Hf3Te (No. 82) / GGA-PBEsol / density of states within about 0.4 eV of the Fermi level 0.675 states/eV per atom
RuIr3 (No. 139), Pt atom occupying an Ir lattice site (Pt_Ir) (site 2 of 2), 1 in 24 / HSE06 / density of states within about 0.4 eV of the Fermi level 0.672 states/eV per atom
Pd5Au2Ag (No. 55), Cu atom occupying an Ag lattice site (Cu_Ag), 1 in 4 / r²SCAN / density of states within about 0.4 eV of the Fermi level 1.000 states/eV per atom
BaPd6Ge4 (P-6m2), neutral Ge interstitial, 33-atom cell / optB88-vdW / density of states within about 0.4 eV of the Fermi level 0.420 states/eV per atom